Relaxed structures from a DFT study of the gas-phase ligand exchange SiHCl3 + In(CH3)3 → SiHCl2CH3 + In(CH3)2Cl

They can include metastable forms and fragments. Learned potentials proposed many of the starting structures.

The products' complex (3 C, 3 Cl, 10 H, 1 In and 1 Si atoms, singlet), relaxed in ωB97X-D3(BJ):
18
pbc="F F F"
Cl -0.364 -1.952 -0.835
Si -1.294 0.174 1.761
H -0.274 -0.847 2.025
Cl -1.554 1.252 3.482
Cl -0.448 1.53 0.407
In 1.257 -0.199 -1.053
C 2.719 -0.417 0.474
H 3.369 0.467 0.547
H 3.344 -1.299 0.267
H 2.216 -0.573 1.439
C -2.926 -0.377 1.12
H -3.595 0.489 1.007
H -2.799 -0.879 0.151
H -3.38 -1.082 1.834
C 0.977 0.802 -2.905
H -0.1 0.958 -3.064
H 1.36 0.179 -3.728
H 1.492 1.773 -2.929
